First-principles data

## H-terminated Si(100)-(2×1) (one H per dimer atom), band of the symmetric B-Cl stretch of Cl bonded to B (mixed with the Si-B stretch of B bonded to two Cl and Si; the higher in wavenumber of 2 such; one mode per cell) at the reacting site after the step Si-H* + BCl3 → Si-BCl2* + HCl, lateral cell size 1.2 nm²
r2SCAN+rVV10 results
remark: not checked against measurements; the product may have lower forms
infrared intensity (per cell, field normal to the surface): 48 km/mol

## SiO₂(101) (α-cristobalite, 4.9 single silanols/nm²), band of the symmetric C-H stretch of CH3 bonded to Hf (one mode per cell) at the reacting site after the step O-H* + HfCp2Me2 → O-Hf(C5H5)2Me* + CH4, lateral cell size 1.6 nm²
PBEsol results
remark: not checked against measurements; the product may have lower forms
infrared intensity (per cell, field normal to the surface): 3.4 km/mol

## β-Si3N4(0001) with 6.0 NH2 and 6.0 NH per nm², band of the rock of CH3 bonded to Si (mixed with the Si-N stretch of NH2 bonded to Si; the highest in wavenumber of 3 such; 3 modes per cell) at the reacting site after the step N-H* + SiMe3Cl → N-SiMe3* + HCl, 1.5 nm² cell
PBEsol results
remark: not checked against measurements; the product may have lower forms; rough, from few k-points
infrared intensity (per cell, summed over both in-plane directions): 310 km/mol

## hydroxylated (0001) surface of hexagonal La₂O₃ with 10.0 OH groups per square nanometer, band of the O-H stretch of hydrogen-bonded OH bonded to Hf and two La (one mode per cell) at the reacting site after the step O-H* + HfCl4 → O-HfCl3* + HCl, lateral cell size 1.2 nm²
r2SCAN+rVV10 results
remark: not checked against measurements; one of several forms of this termination; the product may have lower forms
infrared intensity (per cell, field normal to the surface): 0.0 km/mol